Calculated properties

Task: estimate the HISS result for monoclinic NaLi₃NpO₅ (Cm).
Answer: volume 10.5 Å³ per atom

Task: estimate the r²SCAN+SOC result for a neutral Rh-on-Mg antisite in Mg3Y3RhCuZn (P3) (27-atom cell, from the pure elements) (remark: doubtful: it includes the strain energy of another functional's geometry).
Answer: defect formation energy -0.47 eV